Calculations on the tantalum vanadium iridium oxide TaVIr2O8 in Immm (+1% biaxial strain in the (001) plane) with HSE06 yield a volume per atom of 11 A^3/atom.